Calculated properties

[GGA-PBEsol] Al4Sb3P in P-43m, +3% uniaxial strain along [111], other dimensions held: conduction-band effective mass = 0.20 m0
[GGA-PBEsol] monoclinic zinc tungstate, -0.75% uniaxial strain along [100]: computed minimum direct band gap = 2.827 eV
[GGA-PBE] AlAgPt2Mo12 in P2/m: density of states N(E) averaged over approximately EF ± 0.4 eV = 0.840 states/eV per atom
[SCAN] HfTa2Ge6 in C222, -3% biaxial strain in the (100) plane: density of states N(E) averaged over approximately EF ± 0.2 eV = 0.241 states/eV per atom
[GGA-PBE] Co6BGe4 in P63/mmc: formation energy from the elements = -0.20 eV/atom
[PBE+D3(BJ)] HAsTe3 in R-3, at 0.5 GPa: volumetric change = -0.863 %
[LAK] ilmenite-type cadmium metastannate: computed bandgap energy = 2.03 eV [experiment: band gap = 3.07 eV (ilmenite)]
[revTPSS] SnSi5C3Ge3 in P3m1 (remark: doubtful: it includes the strain energy of another functional's geometry): formation energy from the elements = 0.32 eV/atom